First-principles data

wurtzite-structure AlN with 25% of its cation sites occupied by Dy, stress-free, one quasi-random Al36Dy12N48 cell by r²SCAN+rVV10 => unit-cell volume per cation site 23.93 Å³, c-to-a ratio 1.565, ū (cell-averaged internal parameter) 0.3888